First-principles data

CoNi2Ru in I4/mmm by SevenNet-0 (machine-learned potential) -> volume 12 Å³/atom
Cs2KAlCl6 in Fm-3m, on the lattice of Cs2KScCl6 by r²SCAN0 -> theoretical band gap 7.0 eV
Li2AgAuZrS4 in I222 by DFT-PBEsol -> bulk modulus 35 GPa
CaZnSi in Imma by PET-OMAD-S (machine-learned potential) -> energy of formation -0.4 eV/atom
PdNi2Al in P4/mmm, at 2.5 GPa by DFT-PBEsol -> net moment 0.2 μB/atom
Ca2AsPS6 in R3 by mBEEF -> theoretical smallest direct gap 2.705 eV
Pd2PtAl in P4/mmm by DFT (LDA) -> energy of formation -0.6 eV/atom
ThOHI in R-3m by rVV10 -> lowest optical phonon at the zone centre (negative if imaginary) 47.83 cm⁻¹
LuPt in Cmcm, on the lattice of YPt by DFT-r2SCAN (remark: without LO-TO splitting) -> top optical phonon 115 cm-1
2H-WSe2 in P63/mmc, +2.25% shear strain between [1-100] and [11-20] by r²SCAN+rVV10 -> energy relative to the unstrained cell 2.616 meV/atom, shear stress 1.800 GPa
BaS in P63/mmc by DFT-PBEsol -> energy of formation -2.1 eV/atom; vs experimental value: BaS (Fm-3m): formation enthalpy = -2.384 eV/atom (298 K)
Cs2HgGeS4 in C2 by PET-OMat-S (machine-learned potential) -> bulk modulus 19 GPa